gas-phase dissociative electron attachment e⁻ + SbMe2(NEtMe) → SbMe(NEtMe) + CH3⁻
functional: CCSD(T)//ωB97X-D3(BJ)
remark: not checked against measurements
0 K thermochemical threshold energy: 2.39 eV

gas-phase ion-pair formation e⁻ + Ni(CO)(PMe3) → Ni(CO)⁻ + PMe3⁺ + e⁻
functional: CCSD(T)//ωB97X-D3(BJ)
remark: not checked against measurements; some of this molecule's thresholds have a large triples correction
0 K thermochemical threshold energy: 9.20 eV

gas-phase dissociative electron attachment e⁻ + Sc(NH2)(NEtMe)2 → Sc(NEtMe)2⁻ + NH2
functional: PBE0-D3(BJ)//ωB97X-D3(BJ)
remark: not checked against measurements
0 K thermochemical threshold energy: 3.71 eV

the gas-phase dissociative electron attachment e⁻ + La(NH2)(NMe2)2 → La(NMe2)2 + NH2⁻
functional: CCSD(T)//ωB97X-D3(BJ)
remark: not checked against measurements
0 K thermochemical threshold energy: 3.19 eV